Crystal  Symmetry  System  Theory  Result
Ga2In3BN6  Amm2, #38  -  GFN1-xTB (tight binding)  lowest ω_opt(Γ) (< 0 if imaginary) -490.1 cm-1
Cd2Zn2Se3Te  Pmm2, #25  -  Stillinger-Weber (force field)  lowest ω_opt(Γ) (< 0 if imaginary) 65.25 cm-1
RbLaS2  R-3m, #166  under biaxial strain of -1.2% in the (10-10) plane  PBEsol  lowest ω_opt(Γ) (< 0 if imaginary) 71.95 cm-1; orientationally averaged electronic relative permittivity εr,∞ 4.870; long-wavelength refractive index n∞ averaged over polarisation directions 2.207
WMoTe4  -  atomically thin sheet, +2% in-plane biaxial strain  r2SCAN  lowest ω_opt(Γ) (< 0 if imaginary) 71.33 cm-1
MoSSe  P63mc, #186  [1-100] axis strained uniaxially by +0.8%  PET-OMat-S+D3(BJ) (machine-learned potential)  lowest ω_opt(Γ) (< 0 if imaginary) 26.90 cm-1
C15 MgZn2  Fd-3m, #227  -  r2SCAN  lowest ω_opt(Γ) (< 0 if imaginary) 84.81 cm-1
Co2NiSi6  I4/mmm, #139  under biaxial strain of -2.4% in the (001) plane  PET-OMat-S (machine-learned potential)  lowest ω_opt(Γ) (< 0 if imaginary) 148.2 cm-1
Al2AsSb  Pmn21, #31  at the lattice parameters of Ga2AsSb  PET-OMat-S (machine-learned potential)  lowest ω_opt(Γ) (< 0 if imaginary) 61.35 cm-1